Calculated properties

| Crystal | Space group | Case | Theory | Theoretical bandgap energy [eV] |
|---|---|---|---|---|
| ScIn3Cr2O12 | Amm2, no. 38 | - | HSE06 | 3.08 |
| SrLaO4(010) | Cm, no. 8 | 4.1 Å slab | r²SCAN+D3(BJ)-ATM | 0.00 |
| RuRh2Co2Al5(010) | Cm, no. 8 | 8.2 Å slab | GAM | 0.00 |
| Ca2CdCuO4 | Cmmm, no. 65 | - | PBEsol | 0.00 |
| RbCuO2(100) | Cmcm, no. 63 | 4.9 Å slab | HSE06 | 3.09 |
| InGa3AsSb3(11-20) | R3m, no. 160 | 8.6 Å slab | HISS | 1.52 |
| LaYCu2Si2 | - | thin film exposing the (11-20) face, ~8 Å thick, indexed on the ordered crystal's axes, outermost Cu replaced by Ag | HSE06 | 0.00 |
| PbGeSn2Se3Te | Amm2 | - | HISS | 0.82 |
| GeSb2Te4 | Pbam, no. 55 | ultrathin sheet, layer count 2 | HSE06 | 0.65 |
| TaNbN | P-3m1, no. 164 | - | HSE06 | 0.00 |
| Ga4Se3STe2 | Cm, no. 8 | - | r2SCAN | 2.06 |
| GaAl3P3As | - | thin film exposing the (11-20) face, thickness t ≈ 10 Å (ordered-cell indices) | r2SCAN | 1.97 |
| CsRbMgCrH6 | P3m1, no. 156 | - | SCAN+rVV10 | 0.54 |
| Nb5S2(110) | I4/mmm, no. 139 | 11.8 Å slab | r2SCAN | 0.00 |
| LuAlO3 | Pnma | (001) surface, 5.1 Å film | HSE06 | 4.91 |
| HfZrV2Se8 | C2/m, no. 12 | ultrathin sheet, layer count 1 | PBEsol+DMFT | 0.00 |
| ScCr6Ge6 | P6/mmm, no. 191 | - | r2SCAN | 0.00 |
| AgAuAl2STe3 | P1, no. 1 | - | vdW-DF-cx | 0.90 |
| SrLaAgSe3(100) | P21/m, no. 11 | 15.3 Å slab | HISS+SOC | 2.32 |
| Mg3TiNi4(110) | P4/mmm, no. 123 | 8.4 Å slab | HISS | 0.00 |
| InAu7Ge2(100) | I4/mmm, no. 139 | 4.3 Å slab | HSE06 | 0.00 |
| Cs2ThI6 | - | thin film exposing the (111) face, ~14 Å thick, indexed on the ordered crystal's axes, outermost I replaced by Br | HSE12 | 4.66 |
| InAlAsSb | Pmn21 | (100) surface, 6.5 Å film | r2SCAN | 1.11 |
| Mg4IrPtIn2(11-20) | P-6m2, no. 187 | 6.9 Å slab | HSE06 | 0.00 |